First-principles data

## the reaction CH3NC(CH3)(O)NCH3* → Me-amd* + O* on Ru(0001), Me-amd: N,N'-dimethylacetamidinate
r2SCAN+rVV10//rev-vdW-DF2 results
remark: the same calculation in rev-vdW-DF2 missed its lab check
activation barrier from the adsorbed reactant: 0.46 eV

## reaction Mo(CH2CCH2)Cp(CO)2* → MoCp(CO)2* + CH2CCH2* on Mo(321)
rev-vdW-DF2 results
remark: this method missed its lab check; the barrier may be too low, as DFT didn't follow the whole path
activation barrier from the adsorbed reactant: 1.10 eV

## PF3* dissociation to PF2* + F* at the (111) surface of iridium
optB88-vdW//rev-vdW-DF2 results
remark: the same calculation in rev-vdW-DF2 missed its lab check
activation barrier from the adsorbed reactant: 1.38 eV
energy of the transition state relative to the gas-phase reactant: -0.57 eV

## splitting of surface-bound BO into adsorbed boron and oxygen atoms on Rh(111)
optB88-vdW//rev-vdW-DF2 results
remark: the same calculation in rev-vdW-DF2 missed its lab check
activation barrier from the adsorbed reactant: 2.32 eV